DFT results

| Formula | Case | Functional | Remark | Saddle-point energy with respect to the gaseous reactant [eV] |
|---|---|---|---|---|
| reaction MoH2Cp2* → MoH2(cyclo[CCHCHCHCH])(Cp)* + H* on Mo(110) precovered with 11.4 NH per nm² | 1.75 nm² of surface per periodic cell | rev-vdW-DF2 | this method missed its lab check on clean surfaces' barriers; the layer rearranges into a higher form than its reference, and a lower one may exist; the barrier may be too low, as DFT didn't follow the whole path | 0.75 |
| the reaction Ru(C6H6)(chd)* → Ru(cyclo[CCHCHCHCHCH])(chd)* + H* on Ru(0001) precovered with 1.3 chd per nm² | 1.59 nm² cell, chd: 1,3-cyclohexadiene | r2SCAN+rVV10//rev-vdW-DF2 | the same calculation in rev-vdW-DF2 missed its lab check on clean surfaces' barriers; the search may have missed a lower arrangement of the layer; any barrier to entering the layer is left out | -0.83 |
| reaction Rh(C2H4)2(Cp)* → Rh(cyclo[CCHCHCHCH])(C2H4)2* + H* on Rh(111) precovered with 3.8 NH per nm² | 1.57 nm² of surface per periodic cell | r2SCAN+rVV10//rev-vdW-DF2 | the same calculation in rev-vdW-DF2 missed its lab check on clean surfaces' barriers; any barrier to entering the layer is left out; the slab's lower magnetic state isn't used | -0.63 |